First-principles data

non-crystalline Ru₆₅Ti₃₅, prepared by the melt-quenching technique
functional: r²SCAN on PBEsol geometries
remark: one sample is partly crystalline; a learned potential made the glass
rough share of the projected density of states at the Fermi level (on Ru): 75 %
rough share of the projected density of states at the Fermi level (on Ti): 25 %

Rh (Fm-3m), randomly placed Ti atoms on Rh sites, 2.9 per 100 lattice sites
functional: r²SCAN on PBEsol geometries
rough share of the projected density of states at the Fermi level (on Rh): 99 %
rough share of the projected density of states at the Fermi level (on Ti): 1 %

Al3Sc (Pm-3m), randomly placed Mo atoms on Sc sites, 5.8 per 100 lattice sites, or 23% of the Sc sites
functional: r²SCAN on PBEsol geometries
rough share of the projected density of states at the Fermi level (on Sc): 40 %
rough share of the projected density of states at the Fermi level (on Al): 22 %
rough share of the projected density of states at the Fermi level (on Mo): 38 %

NiAl (Pm-3m), randomly distributed substitutional Ga on Al sites, concentration 12% on the aluminum sublattice, 6.1 per 100 sites overall
functional: r²SCAN on PBEsol geometries
rough share of the projected density of states at the Fermi level (on Ni): 88 %
rough share of the projected density of states at the Fermi level (on Al): 8 %
rough share of the projected density of states at the Fermi level (on Ga): 3 %